{"formula": "body-centered cubic K", "xc": "WC+SOC", "mean density of states in a window of roughly ±0.2 eV centred on E_F [states/eV per atom]": 0.751, "⟨v_F⟩ [10⁵ m/s]": 8.127}
{"formula": "nickeline (NiAs)", "case": "(0001) biaxial strain, ε = -0.8%", "xc": "RPBE+SOC", "mean density of states in a window of roughly ±0.2 eV centred on E_F [states/eV per atom]": 0.563}
{"formula": "tetragonal AlCu", "sg": "P4/mmm", "case": "(110) biaxial strain, ε = +2%", "xc": "PBE", "mean density of states in a window of roughly ±0.2 eV centred on E_F [states/eV per atom]": 0.337, "⟨v_F⟩ [10⁵ m/s]": 9.800, "ΔE vs. the undeformed cell [meV per atom]": 7.500, "direction-averaged in-plane stress σ_ip (positive for tension) [GPa]": 4.182}
{"formula": "trigonal CuGeAl2Se5", "sg": "P3m1", "xc": "rev-vdW-DF2", "mean density of states in a window of roughly ±0.2 eV centred on E_F [states/eV per atom]": 0.387}
{"formula": "monoclinic MgCd2", "sg": "C2/m", "case": "(001) biaxial strain, ε = +1%", "xc": "PBE", "mean density of states in a window of roughly ±0.2 eV centred on E_F [states/eV per atom]": 0.290}
{"formula": "cubic Mn3PdN", "sg": "Pm-3m", "case": "in the unit cell of Mn3NiN", "xc": "LDA", "mean density of states in a window of roughly ±0.2 eV centred on E_F [states/eV per atom]": 1.065, "largest local magnetic moment (spin contribution) [μB]": 0.000}
{"formula": "monoclinic Co2PdNiGe4", "sg": "Pm", "case": "(001) biaxial strain, ε = +0.75%", "xc": "PBEsol", "mean density of states in a window of roughly ±0.2 eV centred on E_F [states/eV per atom]": 0.430, "ΔE vs. the undeformed cell [meV per atom]": 1.073, "direction-averaged in-plane stress σ_ip (positive for tension) [GPa]": 1.722}
{"formula": "tetragonal Sc2V2IrCu", "sg": "P4/mmm", "xc": "PBE", "mean density of states in a window of roughly ±0.2 eV centred on E_F [states/eV per atom]": 0.821}
{"formula": "SnBi", "sg": "Cmce", "case": "-2.25% uniaxial strain along [010]", "xc": "PBEsol", "mean density of states in a window of roughly ±0.2 eV centred on E_F [states/eV per atom]": 0.546}
{"formula": "trigonal TaSi4C5", "sg": "P3m1", "case": "(0001) biaxial strain, ε = -0.75%", "xc": "rev-vdW-DF2", "mean density of states in a window of roughly ±0.2 eV centred on E_F [states/eV per atom]": 0.292}
{"formula": "tetragonal CaMg2Pb", "sg": "P4/mmm", "case": "in the unit cell of SrMg2Pb", "xc": "LDA", "mean density of states in a window of roughly ±0.2 eV centred on E_F [states/eV per atom]": 0.504, "⟨v_F⟩ [10⁵ m/s]": 6.613}
{"formula": "monoclinic NbTi5C2N2", "sg": "C2", "case": "+2% biaxial strain parallel to (001), zero out-of-plane strain", "xc": "r2SCAN", "mean density of states in a window of roughly ±0.2 eV centred on E_F [states/eV per atom]": 0.604, "ΔE vs. the undeformed cell [meV per atom]": 15.39, "direction-averaged in-plane stress σ_ip (positive for tension) [GPa]": 10.28}